Computed values

| Compound | Symmetry | System | Theory | Remark | Result | lab value |
|---|---|---|---|---|---|---|
| ZrTi3O8 | P1, triclinic | - | DFT-PBE | doubtful | average electron effective mass 3.34 m0 | - |
| manganese aluminum boride MAB phase | - | - | DFT-PBE | - | magnetic moment 0.15 Bohr magnetons per atom | - |
| TiZrNTe2 | - | 2D sheet, -0.75% biaxial strain in its plane | DFT-PBE | doubtful | electron work function 4.26 eV | - |
| Ta3NbC4 | Cmmm, orthorhombic | -1.5% uniaxial strain along [001] | DFT-PBE | doubtful | ΔE vs. the undeformed cell 4.148 meV per atom | - |
| CaFCl | P63/mmc, hexagonal | +2% biaxial strain in the (11-20) plane | PET-OMAD-S (machine-learned potential) | - | ΔE vs. the undeformed cell 2.937 meV per atom; mean biaxial stress (tension positive) 1.132 GPa | - |
| orthorhombic lanthanum dititanate | Cmc21, orthorhombic | -2.4% uniaxial strain along [010] | PBE+rVV10L | - | calculated direct band gap 2.895 eV | unstrained La2Ti2O7 (P21): optical gap 4.0 eV |
| spinel zinc gallate | - | - | DFT-PBEsol | - | volume 10.4 Å³/atom | - |
| Sn3Al | P4/mmm, tetragonal | - | DFT-PBEsol | doubtful: the cell's symmetry or starting geometry may have kept it from a lower structure | electronic density of states near the Fermi level (within about 0.2 eV) 0.531 states/eV per atom; average Fermi velocity 10.54 10⁵ m/s | - |
| Hf3Nb2WN6 | Cmmm, orthorhombic | - | PET-OMat-S (machine-learned potential) | - | lowest zone-center optical phonon frequency (negative if imaginary) -196.6 cm-1 | - |
| Eu4Pd8Cu4C | P4/mmm, tetragonal | - | PBE+U | - | unit-cell parameter a 4.306 Å; lattice constant c 16.25 Å | - |
| LaRu2Ge2 | I4/mmm | - | DFT-PBEsol | - | volume 18.3 Å³/atom | - |
| MoSSe | P-6m2 | +6.75% shear strain between [11-20] and [1-100] | GFN1-xTB (tight binding) | doubtful | hole conductivity effective mass (directional harmonic mean) 1.498 m0 | - |
| W2S3Se | P3m1, trigonal | at 1.5 GPa | HSE06@PBE | - | calculated band gap E_g 1.31 eV | - |
| BSb (boron antimonide) | - | 2D sheet | DFT-PBEsol | - | conduction band minimum below the vacuum level 4.25 eV | - |
| CoNi3Si4 | Pmc21 | - | DFT-PBE | - | longest Si bond length in the first coordination shell 2.646 Å | - |
| MgSiN2 (magnesium silicon nitride) | P3m1, trigonal | +1% biaxial strain in the (0001) plane | DFT-PBE | - | ΔE vs. the undeformed cell 2.384 meV per atom; mean biaxial stress (tension positive) 3.454 GPa | - |